DFT results

NF3 adsorbed on Si0.5Ge0.5(100), with OH on each dimer's Si and H on its Ge, on alternate sides of the row, coverage 0.82 per nm², intact by r2SCAN+rVV10 (remark: one random arrangement of the alloy; at best metastable, as a reacted form is lower in r2SCAN+rVV10) => shortest O-H···F hydrogen bond length, from surface H to acceptor F 2.16 angstrom, maximum change in F–N bond length upon adsorption 0.029 angstrom
HfCp2Cl2 adsorbed on hydroxylated monoclinic ZrO2(-111), with 4.5 bridging OH per nm², coverage 0.75 × 10¹⁴ cm⁻², molecular state by r2SCAN+rVV10 (remark: partly dissociated, with a bond stretched by over 18%; at best metastable, as a reacted form is lower in r2SCAN+rVV10; a bond of the surface opens) => shortest O-H···Cl hydrogen bond length, from surface H to acceptor Cl 2.59 angstrom, maximum change in Hf–C bond length upon adsorption 1.823 angstrom, maximum change in Hf–Cl bond length upon adsorption 0.227 angstrom, largest Δd(C-C) on adsorption 0.053 angstrom
SiH(NMe2)3 adsorbed on GaN(0001), with OH on three in four of the top Ga atoms and H2O on the rest, coverage 0.95 × 10¹⁴ cm⁻², molecular state by r2SCAN+rVV10 (remark: the slab has an unscreened polarization field; the surface is metastable, as it has a lower form) => shortest O-H···N hydrogen bond length, from surface H to acceptor N 2.31 angstrom, maximum change in C–H bond length upon adsorption -0.011 angstrom
aniline adsorbed on AlN(10-10), with one F on each top Al and one H on each top N, coverage 1.08 × 10¹⁴ cm⁻², molecular state by r2SCAN+rVV10 => closest H···N hydrogen-bonding contact, surface N-H as donor 2.00 angstrom, maximum change in C–N bond length upon adsorption 0.022 angstrom